complex of one Hf-site La dopant and one O vacancy at the (011)-oriented head-to-tail 90° domain wall of polar orthorhombic HfO$_{2}$ (Pca21), a twin that exchanges b and c, by the operation (a,c,b), charge +1, defect at (0, 0, 0) and (0.25, -0.25, -0.25) of the non-polar parent's cell, 3-fold O site, one defect per 74 Å² of wall | r²SCAN on r²SCAN+rVV10 geometries (remark: not checked against measurements; the periodic cell distorts the wall's potential step; uncorrected for its images' field, which can attract the wall) | size of its energy difference between the two domains 0.001 eV
Si_Hf at the head-to-tail 90° (011) DW in o-HfO$_{2}$ (Pca21), one defect of charge 0 per 74 Å² of twin boundary, at (0.5, 0.5, 0) in the nonpolar parent cell, b and c swapped across the boundary by (a,c,b) | r²SCAN+rVV10 (remark: not checked against measurements) | size of its energy difference between the two domains 0.007 eV
Y_Hf at the head-to-tail 90° (011) DW in o-Hf$_{0.5}$Zr$_{0.5}$O$_{2}$ (Pca21), a twin that exchanges b and c, by the operation (a,c,b), cations ordered in planes that alternate along a, charge -1, defect at (0, 0, 0) of the non-polar parent's cell, one defect per 75 Å² of wall | r²SCAN on r²SCAN+rVV10 geometries (remark: not checked against measurements; the periodic cell distorts the wall's potential step; uncorrected for its images' field, which can attract the wall) | size of its energy difference between the two domains 0.000 eV
Zr(Hf) substitutional point defect at the 180° domain wall with (100) wall plane in FE orthorhombic Pca2_1 HfO$_{2}$, tetragonal mode preserved across the wall, polar layers in registry, charge state 0, defect at (0, 0, 0) in the nonpolar parent cell, one defect per 51 Å² of wall | HSE06 on r²SCAN+rVV10 geometries (remark: not checked against measurements) | size of its energy difference between the two domains 0.001 eV
Al in place of Hf paired with a vacancy of O at the 180° domain wall on (100) in polar orthorhombic (Pca21) HfO2, with the tetragonal pattern reversed and the polar layers in register, charge +1, defect at (0, 0, 0) and (0.25, -0.25, 0.25) of the non-polar parent's cell, 3-fold O site, one defect per 51 Å² of wall | r²SCAN+rVV10 (remark: not checked against measurements; the defect changes its form as the wall passes; uncorrected for its images' field, which can attract the wall) | size of its energy difference between the two domains 0.018 eV
O-site vacancy at the (100)-plane 180° domain wall in Pca2₁ orthorhombic HfO$_{2}$, with the tetragonal pattern reversed and the polar layers in register, charge +2, defect at (0.25, 0.25, 0.25) of the non-polar parent's cell, 4-fold O site, one defect per 51 Å² of wall | r²SCAN+rVV10 (remark: not checked against measurements; uncorrected for its images' field, which can attract the wall) | size of its energy difference between the two domains 0.003 eV
Y_Hf–V_O pair at the 180° domain wall lying in the (100) plane of the polar o-phase (Pca2₁) of HfO$_{2}$, tetragonal mode preserved across the wall, polar layers in registry, q = +1, defect pair at (0, 0, 0) and (0.25, -0.25, -0.25) in the nonpolar parent cell, 3-fold coordinated O site, one pair per 51 Å² of wall | HSE06 on r²SCAN+rVV10 geometries (remark: not checked against measurements; uncorrected for its images' field, which can attract the wall) | size of its energy difference between the two domains 0.206 eV